Calculated properties

| Compound | System | Theory | Remark | Result |
|---|---|---|---|---|
| an S vacancy with added H near the interface of h-BN on monolayer MoS2 | 1.5 Å into the monolayer MoS2 from interface 1 | HSE06+D3(BJ) | one site in one model; the defect moves or rebonds away from this site; includes a wider rearrangement of the stack; not checked against measurements | passivation reaction energy (negative if exothermic) exchanging atoms with H2 molecules (Fermi level at mid-gap of monolayer MoS2) -0.54 eV |
| amorphous indium zinc oxide with an atomic In:Zn ratio of 1:3 | O atom (bonded to 1 In and 2 Zn; 3.21 Å from the defect) at interstitial H (charge +1; as a hydroxyl; nearest metals Zn at 2.3 Å, Zn at 2.4 Å, In at 2.6 Å, In at 2.8 Å and In at 2.9 Å) | r2SCAN meta-GGA | such values missed their lab check; a learned potential made the glass | quadrupole coupling C_Q of ¹⁷O -1.88 MHz; field-gradient asymmetry η 0.54 |
| bare anatase TiO2(101) | reaction AlMe2(OiPr) → AlMe(OiPr)* + Me* (dissociative adsorption), simulation cell of area 1.16 nm² | transition-state theory on rev-vdW-DF2//r2SCAN+rVV10 | r2SCAN+rVV10 missed its lab check on barriers; a lower path may exist | log10 of the rate constant of crossing the barrier in s⁻¹ (from the adsorbed state, 100 °C) 2.8; log10 of the rate constant of crossing the barrier in s⁻¹ (from the adsorbed state, 200 °C) 5.1; log10 of the rate constant of crossing the barrier in s⁻¹ (from the adsorbed state, 300 °C) 6.6; log10 of the rate constant of crossing the barrier in s⁻¹ (from the adsorbed state, 400 °C) 7.6 |
| wurtzite-phase Al0.67Sc0.33N(0001) layer between two molybdenum (110) contacts held at the same potential | 8 cation planes thick, ordered alloy with zigzag chains of the rarer cation, bcc Mo strained to fit the film, abrupt single-domain model, with 1/3 N added for each outermost cation at its top interface, at the bottom electrode | TASK on r2SCAN+rVV10 geometries | the same calculation in r2SCAN+rVV10 missed its lab check; an electrode reconstructed; includes any change in the interface's bonding | change in the electron barrier on polarization switching (pointing away from the electrode minus toward it) -0.41 eV |